When a sheet of Al7GaTe2Se2S4 is calculated with DFT-r2SCAN, the alloy formation energy referenced to the corresponding Al$_4$TeSeS$_2$ and Ga$_4$TeSeS$_2$ sheets is -12.04 meV/atom.